compound; space group; theory; theoretical energy gap [eV]
CdPb2S3; I4/mmm, tetragonal; DFT-HSE06; 0.84